Computed values

## AgTiO3 in Pbcm
DFT-r2SCAN results
remark: the magnetic order is undecided
net magnetic moment μ: 0.00 μ_B/atom

## Tl2IBr in P4/mmm
r2SCAN+rVV10 results
volume per atom: 39.3 Å3/atom

## Rb2Pt3O8 in C2/m
DFT-r2SCAN results
volume per atom: 16.1 Å3/atom

## FeCoPt2 in P4/mmm
DFT-r2SCAN results
ρ: 15.38 g/cm³
formation energy with respect to competing phases: 54 meV per atom
E_coh: 5.43 eV/atom
total density of states (TDOS) at EF: 0.65 per eV per atom